First-principles data

Calculations on Cr at the symmetric Σ7 [1̄11] tilt grain boundary on the (321) plane in bcc Mo (substituting for Mo 3.3 Å from the boundary plane, one solute atom per 0.93 nm²) with r²SCAN (remark: this method missed its lab check) yield a solute segregation energy, referenced to a substitutional site in bulk Mo (negative values favour segregation) of -0.01 eV. Calculations on Cu-segregated Mo(110)/wz-AlN(0001̄) coincidence interface, N-terminated (substituting on the most open Mo site, one solute atom per 0.84 nm², matched at 6:5 surface cells, rotated by 19.5°, AlN strained by 1.4% and -0.6%) with r²SCAN (remark: not checked against measurements; an idealized interface, with no sites tried inside the AlN) yield a solute segregation energy, referenced to a substitutional site in bulk Mo (negative values favour segregation) of -0.06 eV. Calculations on Zr at the coincidence interface of Mo(110) with Si-terminated 3C-SiC(111) (one solute atom per 0.84 nm², matched at 6:5 surface cells, rotated by 19.5°, SiC strained by 2.3% and 0.2%) with GGA-PBEsol (remark: not checked against measurements; an idealized interface, with no sites tried inside the SiC) yield an E_seg at the most favorable segregation site, relative to a substitutional site in bulk Mo (negative if bound) of -0.84 eV. With r²SCAN, we obtain for Au at the coincidence interface of Mo(001) with TiN(001) (one solute atom per 0.79 nm², matched at 8:9 surface cells, rotated by 45°, TiN strained by -0.7% and -0.7%) (remark: not checked against measurements; an idealized interface, with no sites tried inside the TiN) an E_seg at the most favorable segregation site, relative to a substitutional site in bulk Mo (negative if bound) of -2.73 eV. Calculations on Al solute at the CSL-matched Mo(110)‖Ti(0001) interface (most stable interstitial site that displaces no host atom, one solute atom per 1.05 nm², matched at 15:14 surface cells, rotated by 0.4°, Ti strained by 1.4% and -0.6%) with r²SCAN (remark: not checked against measurements; an idealized interface, with no sites tried inside the Ti; the partner has distorted; a lower, rearranged form isn't counted; may depend strongly on the coverage) yield a solute segregation energy, referenced to a substitutional site in bulk Mo (negative values favour segregation) of -0.55 eV. With RPBE, we obtain for interfacial Hf in the Mo(110)/SiO₂(0001) coincidence interface (crystalline SiO₂, α-quartz structure, O-terminated) (one solute atom per 1.19 nm², matched at 17:6 surface cells, rotated by 4.7°, SiO2 strained by -0.9% and -4.3%) (remark: not checked against measurements; an idealized interface, with no sites tried inside the SiO2; the partner has distorted) an E_seg at the most favorable segregation site, relative to a substitutional site in bulk Mo (negative if bound) of -1.49 eV. With r²SCAN, we obtain for Ar segregant at the Al-terminated Mo(110)/α-Al₂O₃(0001) coincidence interface (substituting on the most open Mo site, one solute atom per 0.77 nm², matched at 11:4 surface cells, rotated by 7.1°, Al2O3 strained by 2.4% and -3.9%) (remark: not checked against measurements; an idealized interface, with no sites tried inside the Al2O3; the cell's two interfaces act on each other across the thin layer; a lower, rearranged form isn't counted; the solute relaxes over 1 Å off that site) a solute segregation energy, referenced to a substitutional site in bulk Mo (negative values favour segregation) of -3.50 eV. Calculations on Ga at the Mo/β-Si₃N₄ coincidence phase boundary, (110) plane of Mo against (0001) plane of β-Si₃N₄ (substituting on the most open Mo site, one solute atom per 1.05 nm², matched at 15:2 surface cells, rotated by 19.5°, Si3N4 strained by 3.6% and 1.5%) with r²SCAN (remark: not checked against measurements; an idealized interface, with no sites tried inside the Si3N4) yield a solute segregation energy, referenced to a substitutional site in bulk Mo (negative values favour segregation) of -0.65 eV.